{"compound": "SrPbAsI", "space_group": "Pmm2, orthorhombic", "method": "hybrid DFT (HSE06)", "calculated band gap [eV]": 0.64}
{"compound": "In₂GaAlN₄", "space_group": "P3m1, trigonal", "system": "(0001)-plane biaxial strain: -0.8%", "method": "DFT (LDA)", "calculated band gap [eV]": 0.58}
{"compound": "SnGe₂SiO₈", "space_group": "Pmmm, orthorhombic", "method": "HSE06@PBE", "calculated band gap [eV]": 2.97}
{"compound": "VCr₂Ta₃C₆", "space_group": "P3, trigonal", "method": "DFT (LDA)", "calculated band gap [eV]": 0.00}